Zr3CoPd2Ge3 (Amm2); GGA-PBEsol; E_form -0.86 eV atom⁻¹
Mg2La3AlO8 (Amm2); GGA-PBEsol; E_form -2.91 eV atom⁻¹
ZrSi4C5 (R3m, #160); GGA-PBEsol; E_form -0.11 eV atom⁻¹
columbium carbide (NbC) (Immm, #71); RPA@r²SCAN; E_form -0.65 eV atom⁻¹ [measured: NbC (cubic, Fm-3m): formation enthalpy -33.6 kcal/mol]
Al2ZnCu3 (Immm, #71); GGA-PBEsol; E_form -0.17 eV atom⁻¹
SnMgO2 (Imma, #74); rVV10; E_form -1.92 eV atom⁻¹
NaF2H (R-3m); r²SCAN+rVV10; E_form -2.43 eV atom⁻¹ [measured: formation enthalpy -920.27 kJ/mol (298 K)]
NbBSe (R-3m, #166); RPA@r²SCAN; E_form -0.90 eV atom⁻¹
Al4HgSb4Te (R3m, #160); r2SCAN meta-GGA (remark: doubtful: it includes the strain energy of another functional's geometry); E_form -0.25 eV atom⁻¹
Zr4CoN5 (I4/m, #87), spin-polarized, FM; OFR2 (remark: doubtful: it includes the strain energy of another functional's geometry); E_form -1.60 eV atom⁻¹
TiLiCs2Cl6 (P-3m1, #164); r2SCAN meta-GGA; E_form -2.19 eV atom⁻¹
Zn3Rh12Cr (P4/mmm, #123); r2SCAN meta-GGA (remark: doubtful: it includes the strain energy of another functional's geometry); E_form -0.13 eV atom⁻¹
VCsCl6 (F-43m, #216); LDA+SOC; E_form -1.48 eV atom⁻¹
Cr2Ti4W2Ta (C2/m, #12); r2SCAN meta-GGA; E_form 0.13 eV atom⁻¹
Al7P2As3Sb2 (Cm); vdW-DF2 (remark: doubtful: it includes the strain energy of another functional's geometry); E_form -0.56 eV atom⁻¹
CoC4N2H4Br2 (Cmmm, #65); SCAN+rVV10; E_form -0.24 eV atom⁻¹